(001) β1-PdZn surface, terminated by Zn over Pd
functional: r2SCAN
work function: 3.80 eV

(001) LaIr2B2 surface (space group Fddd, orthorhombic), terminated by Ir over LaB2
functional: r2SCAN
work function: 3.40 eV